Within DFT-PBEsol, Zn4As2IBr in I-4 (-1.6% biaxial strain in the (100) plane) (remark: doubtful) is found to have a mean electronic relative permittivity of 7.915 and a long-wavelength refractive index (mean over directions) of 2.813.

Ti2FeIr2PdAl2 in P-4m2 (+1% biaxial strain in the (001) plane) was studied in SevenNet-l3i5 (machine-learned potential), where its volume equals 14.2 Å³ per atom.

Within DFT-PBEsol, TiSn<sub>3</sub>C<sub>4</sub> in P3m1 is found to have a calculated smallest direct gap of 1.617 eV.

Within r²SCAN+D3(BJ), BaSr<sub>5</sub>O<sub>6</sub> in P-62m is found to have a mean electron mass of 0.73 electron masses.

TlZnInI<sub>2</sub>Br<sub>4</sub> in C2 was studied in DFT (LDA), where its mean electron mass equals 0.70 electron masses.

Within DFT (r2SCAN), Cs<sub>2</sub>NiBr<sub>5</sub> in I4mm is found to have a net moment of 0.12 μB per atom.

Within DFT (r2SCAN), Sr<sub>2</sub>CaSnO in P4/mmm is found to have a highest zone-centre vibration of the computed cell of 351.2 cm⁻¹.

LiLaTe<sub>2</sub> in P-3m1 was studied in WC, where its calculated smallest direct gap equals 1.478 eV.

Within DFT (LDA), BaAg<sub>2</sub>Si<sub>2</sub> in I4/mmm is found to have a volume of 20.3 Å³ per atom.

NiAs-type PtSn ((0001) in-plane biaxial strain of +1.5%) was studied in revTPSS, where its density of states within about 0.2 eV of the Fermi level equals 0.363 states/eV per atom, its mean Fermi velocity equals 10.03 10⁵ m/s, its energy relative to the unstrained cell equals 7.739 meV/atom and its mean in-plane stress, positive in tension equals 3.921 GPa.

Ti<sub>6</sub>Ga<sub>2</sub>C in P4/mmm (under uniaxial strain of -1% in the [001] direction) was studied in DFT (r2SCAN), where its lowest optical phonon at the zone centre (negative if imaginary) equals 142.1 cm⁻¹.

Sr<sub>5</sub>Mg in R32 was studied in hybrid DFT (HSE06) (remark: doubtful: it includes the strain energy of another functional's geometry), where its energy of formation equals 0.07 eV per atom.